The (110) surface of Ta4WCr [P4/mmm] (6.7 Å film) was studied in HSE, where its work function equals 4.8 eV.
The Ta_Ag defect in α-silver aluminum oxide (substitution level 1/7) was studied in PBEsol+SOC (remark: doubtful: differences from other cells or methods may come from unequal k-meshes, smearings or other settings), where its maximum atom-resolved spin moment equals 0.953 Bohr magnetons.